Calculated properties

the reaction Ru(Me-amd)2(CO)2* → Ru(Me-amd)2(CO)* + CO* on Ru(0001) precovered with 5.0 CH3 per nm² (1.59 nm² cell, Me-amd: N,N'-dimethylacetamidinate) was studied in harmonic transition-state theory on r2SCAN+rVV10//rev-vdW-DF2 (remark: the same calculation in rev-vdW-DF2 missed its lab check on clean surfaces' barriers; may be too fast, as any rise to the separated fragments isn't counted), where its base-10 logarithm of the forward reaction rate constant in s⁻¹ at 200 °C equals 7.0, its base-10 logarithm of the forward reaction rate constant in s⁻¹ at 300 °C equals 8.2 and its base-10 logarithm of the forward reaction rate constant in s⁻¹ at 400 °C equals 9.0.

Within rev-vdW-DF2//r2SCAN+rVV10, the reaction H* + H* → H2(g) (recombinative desorption) at two bonded surface atoms (Ga-H and N-H) on otherwise clean GaN(10-10), with one Si atom in the nearest like top site that isn't bonded to the site (1.32 nm² cell) (remark: r2SCAN+rVV10 missed its lab check on barriers) is found to have an activation energy of 2.39 eV and a reverse barrier from the adsorbed products of 0.76 eV.

SiH4 adsorbed on Ni-terminated δ-Ni2Si(100) (axes b < a < c) precovered with 5.7 Cl per nm² (1.05 nm² cell) was studied in rev-vdW-DF2, where its minimum adsorbate–surface Si–Ni distance equals 2.27 Å, its minimum adsorbate–surface H–Ni distance equals 1.55 Å and its maximum Si-H bond length within the adsorbate equals 1.73 Å.

An In atom (bonded to 5 O; to 6 O without the defect; 2.58 Å from the defect) at an O vacancy (charge 0; the missing O was bonded to 1 In and 3 Zn; nearest metals Zn at 1.6 Å, Zn at 2.1 Å, Zn at 2.3 Å, In at 2.6 Å and Zn at 3.3 Å) in amorphous In-Zn oxide (In:Zn = 1:5) was studied in LAK on r2SCAN geometries (remark: such values missed their lab check, which had only other elements; a learned potential made the glass), where its ¹¹⁵In NMR quadrupolar coupling parameter C_Q equals 250 MHz.

A Ga atom (bonded to 4 O; 3.80 Å from the defect) at an O vacancy holding one H (charge -1; as H on metal; the missing O was bonded to 2 Ga and 1 Zn; nearest metals Ga at 1.5 Å, Ga at 1.7 Å, Zn at 2.1 Å, Zn at 3.2 Å and Zn at 3.4 Å) in amorphous In-Ga-Zn oxide (In:Ga:Zn = 1:1:2) was studied in r2SCAN (remark: such values missed their lab check; a learned potential made the glass; metals trap two of the electrons, and in HSE06 such forms are almost never as stable as charge +1), where its ⁷¹Ga C_Q equals -8.7 MHz and its quadrupolar asymmetry parameter ηQ equals 0.75.

The Ge_Al–V_N center in wurtzite aluminum nitride [P6₃mc, hexagonal] (charge +1, spin 1/2, about Cs symmetry, nucleus: Ge with 3 N at 1.93 Å, part of the defect and with the most spin) was studied in DD-PBE0 on HSE06 geometries (remark: the isotropic part lacks core polarization), where its isotropic ⁷³Ge hyperfine constant equals -413 MHz and its anisotropic ⁷³Ge hyperfine coupling constant b (A∥ = a + 2b) equals -9.58 MHz.

Within r2SCAN with HSE06 band edges, Rh_Mg in ordered Mg₀.₂₅Zn₀.₇₅Se [P4̄3m, cubic] (an ordered alloy) (remark: less sure for a partly filled d or f shell; the host's gap may be too narrow) is found to have a (+/0) defect level above the top of the valence band of 0.66 eV, a (+/0) defect level below the bottom of the conduction band of 1.98 eV, a (0/-) defect level above the top of the valence band of 2.16 eV and a (0/-) defect level below the bottom of the conduction band of 0.48 eV.

The band of the bend of OH bonded to Hf and Si (one mode per cell) at the reacting site after the step O-H* + Hf(OEt)4 → O-Hf(OEt)3* + EtOH on α-cristobalite SiO2(101) with 4.9 single silanols per nm² (1.6 nm² cell) was studied in r2SCAN+rVV10 (remark: such values missed their lab check in r2SCAN+rVV10; the product may have lower forms), where its band position (harmonic approximation) equals 913 cm⁻¹.

Moᵢ in α-aluminum oxide (charge +1, spin 1/2, about Ci symmetry, nucleus: O with 4 Al at 1.87 to 2.11 Å and 1 Mo at 2.14 Å, 2.14 Å from the atom with the most spin, mean of 2 alike) was studied in DD-PBE0 on HSE06 geometries, where its a_iso(¹⁷O) equals -0.22 MHz, its ¹⁷O anisotropic HFCC A_aniso (A∥ = A_iso + 2A_aniso) equals -2.48 MHz, its ¹⁷O quadrupolar coupling constant CQ equals 1.71 MHz and its spin density integrated over the atom's Voronoi cell equals 0.018 electrons.

gaseous RhH2F (name: fluorodihydridorhodium) was studied in binary-encounter-Bethe (BEB) theory on G0W0 levels//ωB97X-D3(BJ) (remark: not checked against measurements; a species has a lower, rearranged form), where its σ_ion (total, electron impact, 12 eV) equals 0.351 Å², its σ_ion (total, electron impact, 15 eV) equals 1.27 Å², its σ_ion (total, electron impact, 20 eV) equals 3.17 Å², its σ_ion (total, electron impact, 30 eV) equals 5.61 Å², its σ_ion (total, electron impact, 50 eV) equals 7.65 Å² and its σ_ion (total, electron impact, 70 eV) equals 8.26 Å².

Within PBE0-D3(BJ)//ωB97X-D3(BJ), Ir(acac)(COD) + BCl₃ → Ir(COD)Cl + BCl₂OC(CH₃)(CHC(CH₃)(O)) (gas phase) (acac: acetylacetonate, cod: 1,5-cyclooctadiene) (remark: not checked against measurements) is found to have a TS enthalpy at 298 K relative to separated reactants (singlet pathway, step 2 of 2) of -31.5 kJ mol⁻¹.

Within r2SCAN on HSE06 geometries, the Sr_Hf–V_O center in ferroelectric orthorhombic hafnia (charge +1, spin 1/2, on the O site with 3 Hf at a mean 2.10 Å, about C1 symmetry, nucleus: O with 3 Hf at 2.07 to 2.81 Å, 1 O at 2.19 Å and 1 Sr at 2.67 Å, with the most spin) (remark: this charge is never the stable one; the electron may be partly the host's own; in a test radical the isotropic part was over 25% off the all-electron value) is found to have an a_iso(¹⁷O) of -76.1 MHz and a ¹⁷O anisotropic HFCC A_aniso (A∥ = A_iso + 2A_aniso) of -77.0 MHz.